RPBE run on CaNiZn₂ (No. 63), (010) face (remark: on (010), next to Ca, Ni and Zn) finished: RPBE energy barrier for dissociative chemisorption of N₂(g) = 1.70 eV, activation barrier Ea for N₂(ads) dissociation calculated with the RPBE functional = 1.88 eV, RPBE transition-state energy for N₂ dissociation = 1.7 eV, RPBE dissociative adsorption energy of N₂ (adjacent fragments) = 0.21 eV
RPBE run on YCo₃B₂ (No. 191), (11-21) face (remark: on (11−21), with the saddle 0.92 eV below the gas) finished: RPBE energy barrier for dissociative chemisorption of N₂(g) = 0.00 eV
RPBE run on CrCoP (No. 189), (11-21) face (remark: on the CrP side of (11−21), next to Co and Cr) finished: RPBE energy barrier for dissociative chemisorption of N₂(g) = 1.86 eV